Simulation summary

Task: estimate the DFT (PBE) result for Hg6SSe5 [P3m1] (remark: doubtful).
Answer: E_form -0.2 eV atom⁻¹

Q: What does DFT-LDA give for Ga2AlN3 (gallium aluminum nitride) [P3m1] (P3m1 ordering, 33% unlike pairs) (remark: doubtful: it includes the strain energy of another functional's geometry)?
A: The E_form is -1.3 eV atom⁻¹.

Task: estimate the WC result for TiPtSi2 [Pmn21] (remark: doubtful: it includes the strain energy of another functional's geometry).
Answer: E_form -0.6 eV atom⁻¹

Q: What does MS2 give for In3AlSbP3 [Pmm2] (remark: doubtful: it includes the strain energy of another functional's geometry)?
A: The E_form is -0.3 eV atom⁻¹.

Task: estimate the DFT (PBEsol) result for the Lu-Pt-Cd compound LuPtCd2 [P4/mmm].
Answer: E_form -0.5 eV atom⁻¹

Task: estimate the r2SCAN meta-GGA result for La2CoSnO6 (lanthanum cobalt tin oxide) [Fm-3m] (remark: doubtful: it includes the strain energy of another functional's geometry).
Answer: E_form -2.5 eV atom⁻¹

Task: estimate the DFT (PBE) result for PtNi3Si4 (platinum nickel silicide) [Pm].
Answer: E_form -0.5 eV atom⁻¹

Q: What does r2SCAN+D3(BJ) give for CaZn2As2 [P-3m1]?
A: The E_form is -0.8 eV atom⁻¹.

Q: What does TPSS give for V3In2N (vanadium indium nitride) [P4_132] (remark: doubtful: it includes the strain energy of another functional's geometry)?
A: The E_form is -0.2 eV atom⁻¹.

Task: estimate the DFT (PBEsol) result for K2TaNbO6 (potassium tantalum niobium oxide) [Fm-3m].
Answer: E_form -2.7 eV atom⁻¹

Q: What does DFT-LDA give for the Ta-Co-Cu compound Ta4Co7Cu [C2/m] (remark: doubtful: it includes the strain energy of another functional's geometry)?
A: The E_form is -0.2 eV atom⁻¹.

Q: What does DFT (PBE) give for ZrSi5C6 [P3m1]?
A: The E_form is -0.1 eV atom⁻¹.